At the GLLB-SC level, scheelite-type PbWO4 (space group I41/a) shows a computed smallest direct gap of 5.266 eV. Measurements on it find a band gap of 3.9 eV (scheelite).